Calculated properties

compound	space group	functional	result
orthorhombic TlPbI2Br	No. 63	r2SCAN+rVV10	electron density of states mass 0.88 m_e; effective density of conduction states at 300 K 2.1e+19 per cm³; distance to the next conduction band 0.00 eV; hole mass 0.74 m_e; hole density of states mass 0.80 m_e; effective density of valence states at 300 K 1.8e+19 per cm³
rhombohedral Rb2Mg3PaF12	No. 166	r²SCAN	electron density of states mass 33 m_e; effective density of conduction states at 300 K 4.9e+21 per cm³; distance to the next conduction band of its spin 0.00 eV; distance to the conduction bottom of the other spin 0.58 eV; hole density of states mass 26 m_e; effective density of valence states at 300 K 3.4e+21 per cm³
orthorhombic Pb3ZrTi2O9	No. 25	r²SCAN	electron density of states mass 3.6 m_e; effective density of conduction states at 300 K 1.7e+20 per cm³; distance to the next conduction band 0.45 eV; hole mass 0.59 m_e; hole density of states mass 0.83 m_e; effective density of valence states at 300 K 1.9e+19 per cm³
cubic Cs2InCmI6	No. 225	r2SCAN+rVV10	electron density of states mass 16 m_e; effective density of conduction states at 300 K 1.6e+21 per cm³; distance to the next conduction band of its spin 0.06 eV; distance to the conduction bottom of the other spin 0.53 eV; hole mass 0.37 m_e; hole density of states mass 0.55 m_e
orthorhombic KHg2CoO4	No. 23	r2SCAN+U	electron density of states mass 1.0 m_e; effective density of conduction states at 300 K 2.5e+19 per cm³; distance to the next conduction band of its spin 0.33 eV; distance to the conduction bottom of the other spin 0.00 eV; hole mass 1.3 m_e; hole density of states mass 2.0 m_e
BaTh(PO4)2	C2	r²SCAN	electron density of states mass 22 m_e; effective density of conduction states at 300 K 2.6e+21 per cm³; distance to the next conduction band 0.01 eV; hole mass 3.9 m_e; hole density of states mass 4.0 m_e; effective density of valence states at 300 K 2e+20 per cm³
FrScO2	Pna21	r²SCAN	electron density of states mass 0.33 m_e; effective density of conduction states at 300 K 4.9e+18 per cm³; distance to the next conduction band 1.35 eV; hole mass 2.8 m_e; hole density of states mass 4.5 m_e; effective density of valence states at 300 K 2.4e+20 per cm³
cubic TlBH4	No. 216	r²SCAN	electron density of states mass 3.2 m_e; effective density of conduction states at 300 K 1.4e+20 per cm³; distance to the next conduction band 1.19 eV; hole mass 1.2 m_e; hole density of states mass 3.2 m_e; effective density of valence states at 300 K 1.4e+20 per cm³